DFT results

According to GGA-PBE, C substituting for B in BAs (space group I-4m2) (under -0.8% of biaxial strain in the (001) plane, 25% C) has a lattice constant a of 3.381 Å, a c of 4.784 Å, a ⟨dNN⟩ (dopant site, 4-fold coordination) of 2.081 Å and a relative variation of the volume per atom of -1.027 %.
According to r²SCAN+D3(BJ), 1T-hafnium disulfide has a lattice constant a of 3.620 Å, a c of 5.864 Å, a volumetric mass density of 6.054 g/cm3, a mean NN distance of 2.534 Å and a mean spacing of neighbouring layers of 5.864 Å. As measured, it has a = 3.63 Å (1T) and a density of 6.03 g/cm³.
At the PBE+D3(BJ) level, P substituting for Se (site 3 of 4) in InGaSe2 (space group P3m1) (6.25% P) shows a lattice constant a of 3.906 Å, a c of 15.91 Å, a ⟨dNN⟩ (dopant site, 3-fold coordination) of 2.365 Å and a relative variation of the volume per atom of -1.856 %.
According to GGA-PBEsol, cadmium diarsenide (space group I4122, #98) ((001) biaxial strain, ε∥ = +1%) has a lattice constant a of 8.023 Å and a c of 4.648 Å. Measurements on unstrained CdAs2 (tetragonal, I4122) find a = 7.95, c = 4.68 Å.
According to r2SCAN meta-GGA, Ag5Pb2O6 (space group P-31m, #162) has a lattice constant a of 5.956 Å and a c of 6.469 Å. As measured, it has a = 5.932, c = 6.41 Å.
According to GGA-PBE, In4NP2As (space group R3m, #160) has a lattice constant a of 4.090 Å, a c of 40.45 Å, a volumetric mass density of 5.186 g/cm3, a mean NN distance of 2.447 Å and a shortest interatomic distance of 2.189 Å.
At the GGA-PBEsol level, Be2Co4GaGe (space group R-3m) shows a lattice constant a of 3.857 Å, a c of 18.90 Å, a volumetric mass density of 8.103 g/cm3, a mean NN distance of 2.345 Å and a shortest interatomic distance of 2.334 Å.
According to GGA-PBE, N substituting for O (site 3 of 4) in YLuSi2O7 (space group C2) (7.14% N) has a lattice constant a of 6.862 Å, a cell parameter along the b axis of 8.947 Å, a c of 4.778 Å, a ⟨dNN⟩ (dopant site, 2-fold coordination) of 1.714 Å and a relative variation of the volume per atom of 0.782 %.
At the GGA-PBE level, Ga2AlAs3 (space group P1, #1) shows a lattice constant a of 4.072 Å, a cell parameter along the b axis of 7.053 Å and a c of 10.76 Å.
According to GGA-PBE, epsilon-Ag3Sn has a lattice constant a of 4.889 Å, a cell parameter along the b axis of 6.089 Å, a c of 5.219 Å, a volumetric mass density of 9.454 g/cm3, a mean NN distance of 2.980 Å and a shortest interatomic distance of 2.972 Å. Experimentally, it has a = 2.99, c = 4.81 Å (on the paper's own axes) and a density of 9.93 g/cm³ (Cu3Ti type (oP8)).
At the GGA-PBEsol level, HfTa2ZrNbC5 (space group Imm2, #44) shows a lattice constant a of 3.192 Å, a cell parameter along the b axis of 4.511 Å, a c of 15.99 Å, a volumetric mass density of 11.32 g/cm3, a mean NN distance of 2.234 Å and a shortest interatomic distance of 2.209 Å.
At the GGA-PBE level, A15 Ti3Ir (space group Pm-3n) shows a lattice constant a of 5.016 Å. In the lab, Ti3Ir (Pm-3n) shows a = 5.009 Å (A15).